First-principles data

With GGA-PBEsol, we obtain for Al_Si in an amorphous HfO2/amorphous SiO2 stack between TiN(001) electrodes with 1.7 excess O per nm² (2.9 Å from the electrode's outer plane at interface 2 (with the amorphous SiO2), at a site bonded to 4 O, 8.6×10¹³ per cm²) (remark: one site in one model) an electrons donated by the defect to the electrode (Bader) of -0.35 and a net atomic charge of Al from Bader analysis of 2.53 e.
With r²SCAN, we obtain for C-substituted O site in an a-ZrO2 stack with TiN(001) electrodes on both sides and 5.2 more O per square nanometre (1.0 Å from the electrode's outer plane at interface 1, at a site bonded to 1 Ti + 2 Zr, 8.6×10¹³ per cm²) (remark: one site in one model; the defect moves or rebonds away from this site; includes another atom's leaving its site) an electrons donated by the defect to the electrode (Bader) of 0.21, a shortest bond distance from the C atom, to a neighboring N of 1.360 Å and a net atomic charge of C from Bader analysis of -0.56 e.
With LAK, we obtain for Si replacing Hf in the TaC(001)/m-HfO2(001)/TaC(001) MIM stack (3.2 Å from the electrode's outer plane at interface 1, in the monoclinic HfO2, at a site bonded to 1 C + 5 O, 7.5×10¹³ per cm²) (remark: one site in one model; the defect moves or rebonds away from this site; includes another atom's leaving its site) an electrons donated by the defect to the electrode (Bader) of -0.79 and a net atomic charge of Si from Bader analysis of 2.01 e.